{"formula": "Ba2YbTaO6", "sg": "Fm-3m", "xc": "r2SCAN+rVV10", "Yb spin moment [Bohr magnetons]": 0.94}